rev-vdW-DF2 with HSE06 band edges run on 3C-carborundum, C-site Sc (Sc_C), each chemical potential set to the energy per atom of the pure element (remark: not converged with the cell's size; not checked against measurements) finished: formation energy with Fermi level in mid gap = 6.93 eV, most stable charge with Fermi level in mid gap = 1 e
r2SCAN with HSE06 band edges run on zincblende gallium monophosphide, Ga-site Ta (Ta_Ga), dopant-favourable growth limit, (Δμ_Ta, Δμ_Ga) = (-1.85, -0.85) eV with respect to the elements (remark: not checked against measurements) finished: formation energy with Fermi level in mid gap = 2.94 eV